When ZrGeSi2O8 [P3m1, trigonal] is calculated with MACE-MPA-0 (machine-learned potential), the V/N is 21 Å³ per atom. We ran PBE on AuLi5Cl6 [R3, rhombohedral] (-1.2% uniaxial deformation along [0001]) and found that its conduction-band effective mass is 0.60 mₑ. When a sheet of InGaTe2 is calculated with PBE, the calculated band gap is 1.2 eV. When Ni2Cu2N [P4/mmm] is calculated with PBEsol, the V/N is 10 Å³ per atom. When PdO2 [Fm-3m] is calculated with PBEsol, the enthalpy of formation is -0.2 eV/atom. When InAlAsSb [R3m, rhombohedral] (-1% uniaxial deformation along [0001]) is calculated with PBE (remark: without LO-TO splitting), the highest phonon wavenumber at q = 0 (without LO–TO splitting) is 333 cm⁻¹. When WSTe [Pm, monoclinic] (-3% uniaxial deformation along [010]) is calculated with optB88-vdW, the DOS within ~0.4 eV of EF is 0.308 states/eV per atom. We ran optB88-vdW on WHfS2Se2 [Pm, monoclinic] and found that its DOS within ~0.4 eV of EF is 0.497 states/eV per atom. We ran PBE on wurtzite cadmium sulphide and found that its a is 4.203 Å, its lattice constant c is 6.840 Å, its density ρ is 4.584 g/cm³ and its mean nearest-neighbour (NN) spacing is 2.569 Å. In the lab, CdS (P63mc) shows a = 4.135, c = 6.749 Å (wurtzite, 298 K) and a density of 4.82 g/cm³ (hexagonal, 298 K). We ran PBE on TiSn3O8 [Immm, orthorhombic] (-4.5% axial strain along [100] at fixed cross-section) and found that its calculated band gap is 2.1 eV. When SnSiO4 [Cmmm] is calculated with PBEsol, the orientationally averaged effective hole mass (harmonic average) is 1.350 mₑ. When Bi3Sb5 [R3m] is calculated with PBE (remark: without LO-TO splitting), the highest phonon wavenumber at q = 0 (without LO–TO splitting) is 141 cm⁻¹.